DFT results

With VASP (PBE-TS), we obtain for GeH3(CN) a molar volume Vm of 50.6 cm³/mol and a density (calc.) of 2.01 g/cm^3.